Task: estimate the DFT-PBEsol result for CaY<sub>2</sub>Al<sub>6</sub> intermetallic (I4<sub>1</sub>/amd, no. 141) (compare: mixture).
Answer: DFT energy gap at the PBEsol level 0.00 eV

Task: estimate the DFT-PBEsol result for SrZn2 (Imma) (compare: elements).
Answer: DFT energy gap at the PBEsol level 0.00 eV

Q: What does DFT-PBEsol give for V<sub>2</sub>GaAl<sub>20</sub> intermetallic (Fd-3m, no. 227) (compare: mixture)?
A: The DFT energy gap at the PBEsol level is 0.00 eV.